DFT results

| formula | space group | functional | result |
|---|---|---|---|
| palladium thallium phosphide (Pd₅TlP) | No. 123 | r2SCAN | ε2^inter(3 eV) 10; ε2^inter(5 eV) 5.8 |
| Nb-Pd-Ag compound NbPd₁₄Ag | No. 123 | r2SCAN | ε2^inter(0.5 eV) 95; ε2^inter(0.75 eV) 84; ε2^inter(1 eV) 60; ε2^inter(1.25 eV) 49; ε2^inter(1.5 eV) 38; ε2^inter(2 eV) 25 |
| LaNi2GaGe | P4/nmm | r2SCAN | ε2^inter(3 eV) 9.9; ε2^inter(5 eV) 8.3 |
| SrPdAu2 | R-3m | r2SCAN | ε2^inter(0.5 eV) 80; ε2^inter(0.75 eV) 56; ε2^inter(1 eV) 29; ε2^inter(1.25 eV) 21; ε2^inter(1.5 eV) 17; ε2^inter(2 eV) 13 |
| manganese iron cobalt antimonide (MnFeCoSb) | No. 216 | r2SCAN | ε2^inter(0.5 eV) 30; ε2^inter(0.75 eV) 17; ε2^inter(1 eV) 14; ε2^inter(1.25 eV) 10; ε2^inter(1.5 eV) 9.2; ε2^inter(2 eV) 13 |
| Mg-Ga compound Mg₂Ga | No. 63 | r2SCAN | ε2^inter(3 eV) 7.3; ε2^inter(5 eV) 1.3 |
| strontium copper sulfide (Sr₂CuS₃) | No. 71 | r2SCAN | ε2^inter(3 eV) 2.4; ε2^inter(5 eV) 5.0 |
| Co-Ga compound Co₃Ga | No. 71 | r2SCAN | ε2^inter(0.5 eV) 40; ε2^inter(0.75 eV) 27; ε2^inter(1 eV) 23; ε2^inter(1.25 eV) 23; ε2^inter(1.5 eV) 18; ε2^inter(2 eV) 14 |
| Cu3Ag | Pmmm | r2SCAN | ε2^inter(3 eV) 5.9; ε2^inter(5 eV) 5.0 |
| Mg-In-Sn compound MgIn₁₅Sn₄ | No. 123 | r2SCAN | ε2^inter(0.5 eV) 199; ε2^inter(0.75 eV) 93; ε2^inter(1 eV) 68; ε2^inter(1.25 eV) 49; ε2^inter(1.5 eV) 33; ε2^inter(2 eV) 18 |
| Co-Pt compound CoPt | No. 141 | r2SCAN | ε2^inter(3 eV) 15; ε2^inter(5 eV) 5.9 |
| scandium zirconium nitride (ScZr₅N₄) | No. 12 | r2SCAN | ε2^inter(3 eV) 10; ε2^inter(5 eV) 5.6 |